DFT results

| Compound | Space group | Case | Theory | Volume [Å^3/atom] |
|---|---|---|---|---|
| PdPt3Fe12 | I4/mmm, No. 139 | uniaxial strain ε = -1% along [001] | PBEsol | 12 |